{"compound": "HgAsO3", "space_group": "P-31m", "method": "r2SCAN with independent particles and HSE06's gap, at 589 nm", "birefringence Δn at 589 nm for a photon energy below the direct gap": 0.348, "index of refraction at λ = 589 nm (if hν is below the direct bandgap)": 2.09}
{"compound": "monoclinic YZr2S4", "space_group": "C2/m, monoclinic", "method": "r2SCAN meta-GGA", "net spin moment [μB per atom]": 0.00}